First-principles data

Task: estimate the DFT (PBEsol) result for MnFe$_{5}$ [P-3m1] (+1.5% biaxial strain in the (0001) plane).
Answer: lattice parameter along the a axis 3.992 Å, unit-cell parameter c 4.775 Å, mass per unit volume 8.419 g cm⁻³, mean NN distance 2.382 Å, shortest center-to-vertex distance in the Mn coordination polyhedron 2.387 Å and distance from Mn to its farthest first-shell neighbor 2.438 Å

Q: What does PBE+U give for Na$_{2}$FeP$_{2}$O$_{7}$ [P-42$_{1}$m]?
A: The lattice parameter along the a axis is 8.016 Å and the unit-cell parameter c is 5.108 Å.